DFT results

At the rev-vdW-DF2 level, CH3C(CH)N adsorbed on Ni(111) shows a shortest interfacial C–Ni bond, adsorbate C to surface Ni of 1.90 Å, a shortest interfacial N–Ni bond, adsorbate N to surface Ni of 1.83 Å, a length of the longest C-H bond within the adsorbed species of 1.11 Å, a maximum C–C bond distance in the adsorbate of 1.50 Å and a r(C–N) within the adsorbate of 1.37 Å.